Simulation summary

## Ir(111), with a quarter layer of O in fcc hollows (2×2), B atom (in B2H4; bonded to 4 H and B) of reacted B2H6 (split into B2H4 (on Ir and O) and 2 × H (on Ir)), coverage 0.98 per nm²
RPBE ΔSCF on r²SCAN+rVV10 geometries results
remark: not checked against measurements; other products may be lower
B 1s core-level shift relative to B bonded to 4 H and one B in gas-phase B2H6 after adding the work function of the adsorbate-free surface: -3.16 eV

## non-crystalline Ga2O3, O atom (bonded to 3 Ga at 1.83 to 1.91 Å) (the higher in coupling of 2 such), melt-quench model no. 2, without defects
r²SCAN with semicore states results
remark: such values missed their lab check; a learned potential made the glass
C_Q (e²qQ/h) of ¹⁷O: 6.22 MHz

## monoclinic hafnium(IV) oxide, P substitutional on O (P_O), Wyckoff position 4e, coordinated by 3 Hf and 1 O at 2.19 Å on average, chemical potentials chosen to minimize the formation energy, μ_P = -0.16 eV and μ_O = -4.35 eV referenced to the elements
r²SCAN with HSE06 band edges results
remark: an unsure finite-size correction; not checked against measurements
charge-state +5 formation energy (EF at the VB maximum): -9.35 eV
charge-state +4 formation energy (EF at the VB maximum): -6.53 eV

## clean Ru(0001), tetrakis(dimethylamido)titanium adsorbed on a full inhibitor layer of butanethiol (bound by BuSH → C4H9S* + ½ H2; 5.7 per nm²), less one molecule per cell,, 1.57 nm² supercell
transition-state theory on optB88-vdW//r²SCAN+rVV10 results
remark: not checked against measurements; with estimated vibrations
log10 of the rate coefficient for molecular desorption in s⁻¹ at 150 °C: 9.9
log10 of the rate coefficient for molecular desorption in s⁻¹ at 250 °C: 11.6
log10 of the rate coefficient for molecular desorption in s⁻¹ at 350 °C: 12.8

## dehydrated amorphous SiO2 with 1.4 free OH groups per nm² and strained, exposed Si atoms, reaction O-H* + HfCl4 → O-HfCl3* + HCl at a full inhibitor layer of aniline (bound by aniline → C6H6N* + H*; 1.4 per nm²), 1.45 nm² surface unit cell, gas-phase pressure of 10 Pa
transition-state theory on r²SCAN+rVV10 results
remark: not checked against measurements; one patch of a glass that a learned potential made; the slab has a lower form; with estimated vibrations
Ea(from adsorbed state, 250 °C) in the Arrhenius rate law: 0.59 eV
log₁₀ of the Arrhenius prefactor for the surface reaction starting from the adsorbed state, in s⁻¹, at 250 °C: 13.1
log10 k_fwd (k_fwd in s⁻¹, adsorbed reactant) at 250 °C: 7.4
log kb (base 10, backward reaction, s⁻¹) at 250 °C: 8.3
Ea for desorption of the gaseous product (Arrhenius, 250 °C): 0.46 eV
log10 of the frequency factor for desorption of the gaseous product in s⁻¹ at 250 °C: 15.4

## a rearranged form of bare C54-TiSi2(001), after adsorbing 5.1 Cl per nm², 1.57 nm² cell
rev-vdW-DF2//r²SCAN+rVV10 results
remark: a rebuilt layer, which a real surface needn't reach
work function (WF): 5.89 eV
Φ(modified) − Φ(unmodified): 1.31 eV

## InGaZnO4 (indium gallium zinc oxide) in P2/m, Os substitutional on Ga (Os_Ga), cations ordered, energetically most favourable configuration at each charge
r²SCAN results
remark: the supercell may bias an open shell's anisotropy; not checked against measurements
∂E^f/∂ε_biax, (001) plane, tensile ε > 0, q = +3, EF = VBM: 53 meV/%
strain sensitivity of the charged-state formation energy at the VBM, q = +3, uniaxial tensile stress along [100], signed per unit tensile strain: -12 meV/%

## a free-standing (100) film of 6 cation layers cut from antipolar orthorhombic (Pbca) ZrO2, indexed on a 10.1 × 5.3 × 5.1 Å cell, with 1 × (O replaced by NH) on each face per 27 Å² cell
LDA on r²SCAN+rVV10 geometries results
remark: not checked against measurements; sensitive to the arrangement of H
unsigned vacuum potential jump ΔV_vac between opposite faces: 0.00 eV

## aqueous-phase oxidative attack of H2O2 on the Ge–Ge bond of a GeH(GeH3)(OH)-GeH3 cluster representing germanium, alternative to the lowest reaction path found, via single-step oxidation, 3 extra explicit waters, c(etchant) = 1 mol/L
PBE0-D3(BJ)/SMD//B3LYP-D4 results
remark: this method missed its lab check; ωB97M-V's barriers for Ge and SiGe are far above those from measured etch rates
effective activation Gibbs energy at 25 °C (maximum rise above the lowest preceding minimum, reactants included): 137.2 kJ/mol

## Zr2Al4C5 in R-3m, r2SCAN structure
HSE results
ρ₀λ product along a (constant mean free path approximation): 40.8 ×10⁻¹⁶ Ω m²
(ρ₀λ)_c, constant mean free path: 99.9 ×10⁻¹⁶ Ω m²
constant-mean-free-path ρλ (harmonic mean over the three principal axes): 50.8 ×10⁻¹⁶ Ω m²

## pristine α-Al2O3(0001), Si atom (bonded to 3 H and N) of intact adsorbed SiH3(NiPr2), 0.73 nm⁻² coverage
PBEsol ΔSCF on r²SCAN+rVV10 geometries results
remark: not checked against measurements; at best metastable, as a reacted form is lower
Si 2p3/2 core-electron binding energy shift (ΔCEBE) relative to Si attached to 3 H and N in an isolated SiH3(NiPr2) molecule: -0.07 eV

## amorphous mixed oxide of indium, gallium and zinc in the atomic proportions 4:2:3, O atom (bonded to 1 In, 1 Ga and 2 Zn at 1.87 to 2.31 Å), melt-quench model no. 4, without defects
LAK on r²SCAN geometries results
remark: such values missed their lab check; a learned potential made the glass
C_Q (e²qQ/h) of ¹⁷O: 2.73 MHz